First-principles data

- monoclinic V2Se3 in C2/m: r2SCAN+rVV10 largest atomic moment 1.28 μB, magnetisation 0.00 T
- delta-LiV2O5 in Cmcm: HSE06+D3 largest atomic moment 0.66 μB, magnetisation 0.12 T
- monoclinic Ti2Si2O7 in C2/m: r2SCANh largest atomic moment 0.70 μB, magnetisation 0.00 T, lead of parallel spins over the best other order -4 meV per magnetic atom
- monoclinic Y5Sc4GaGe3 in Cm: r2SCAN (remark: the magnetic order is undecided) largest atomic moment 0.31 μB, magnetisation 0.16 T, size of the spin polarisation at Fermi level 37 %, lead of parallel spins over the best other order 1 meV per magnetic atom
- orthorhombic Cr3BO6 in Pnma: r2SCAN (remark: the magnetic order is undecided) largest atomic moment 2.31 μB, magnetisation 0.00 T, lead of parallel spins over the best other order -36 meV per magnetic atom
- hexagonal Co2CuGe2 in P-6m2: OFR2 (remark: the magnetic order is undecided) largest atomic moment 0.92 μB, magnetisation 0.00 T, size of the spin polarisation at Fermi level 0.00 %, lead of parallel spins over the best other order -3 meV per magnetic atom
- monoclinic Li4Ti5V3O16 in Cm: r2SCAN+U largest atomic moment 1.86 μB, magnetisation 0.00 T, lead of parallel spins over the best other order -2 meV per magnetic atom
- Ba3IrO7 in P4/mbm: r2SCAN (remark: the magnetic order is undecided) largest atomic moment 0.44 μB, magnetisation 0.07 T, size of the spin polarisation at Fermi level 100 %, lead of parallel spins over the best other order 3 meV per magnetic atom